DFT results

formula, symmetry, theory, result
LiPbSeF, P4/nmm, DD-PBE0, theoretical band gap 2.23 eV
ZrO2 (zirconia), Pca21, HSE06, longest distance from Zr to its first shell of neighbours 2.268 Å